Formula	System	Theory	Remark	Result
Ga-site vacancy close to the interface of SiO₂ on the polar Al₀.₂₅Ga₀.₇₅N faces	5.8 Å into the Al₀.₂₅Ga₀.₇₅N from interface 1, the metal face, (0001), of Al₀.₂₅Ga₀.₇₅N against SiO₂, site bonded to 4 N	DFT (r2SCAN)	one site in one model; a metastable level in HSE06; the defect moves or rebonds away from this site; includes a wider rearrangement of the stack; not converged with the cell's size; an unsure charge correction; the same calculation in HSE06 missed its lab check	ε(+3/+2) − E_VBM, Al₀.₂₅Ga₀.₇₅N 0.72 eV
a Ga dangling bond (backed by three N) with Mg in place of the Ga near the interface of Si3N4 on the polar faces of Al0.25Ga0.75N	0.6 Å into the Al0.25Ga0.75N from interface 1, the metal face, (0001), of Al0.25Ga0.75N against Si3N4	DFT (r2SCAN)	one site in one model; the defect moves or rebonds away from this site; the same calculation in HSE06 missed its lab check	ε(0/-2) − E_VBM, Al₀.₂₅Ga₀.₇₅N 2.76 eV